Formula, System, Method, Remark, Reactant E_ad (negative for exothermic adsorption) [eV], Reaction energy from separated reactants to separated products [eV], "Reaction energy at the best site found, after byproduct desorption and relative to the separated reactants [eV]", "Reaction energy ΔE from non-interacting reactants to adsorbed products, desorption not included [eV]", E_des of the gas-phase product [eV]
"hydroxylated α-cristobalite SiO2(101) (single silanols, 4.9 OH/nm²)", "reaction O-H* + Al(OMe)3 → O-Al(OMe)2* + MeOH (first ligand exchange), simulation cell of area 1.63 nm²", r2SCAN+rVV10, not checked against measurements, -1.97, -1.58, -1.75, -2.75, 1.17